(100) tetragonal Ni$_3$Pt$_4$Fe surface [I4/mmm], 5.7 Å thick by HSE06 -> theoretical bandgap 0.0 eV
rhombohedral LaH$_2$I [R$\bar{3}$m], sheet, number of layers: 2 by HSE06+D3 -> theoretical bandgap 3.1 eV
monoclinic ordered Ga$_{0.6}$Al$_{0.4}$As [C2/m] by HSE06 -> theoretical bandgap 0.0 eV; vs lab value: Ga0.6Al0.4As (alloy, F-43m): band gap = 1.92 eV (film, 296 K, band-edge photoluminescence peak energy, composition by AES)
(10$\bar{1}$0) hexagonal Sc$_8$Te surface [P$\bar{6}$2m], 7.2 Å thick by HSE06 -> theoretical bandgap 0.0 eV
MgCu3Ga2 [P63/mmc] by HSE06 -> theoretical bandgap 0.0 eV
NiMoO4 [Cmcm] by HSE06 -> theoretical bandgap 4.3 eV; vs lab value: NiMoO4 (C2/m): band gap = 2.2 eV
(101) tetragonal SnAuNi$_2$ surface [I4/mmm], 4.4 Å thick by HSE06 -> theoretical bandgap 0.0 eV
Al, (0001) film, with a thickness of about 14 Å by rMS-RPBEl -> theoretical bandgap 0.0 eV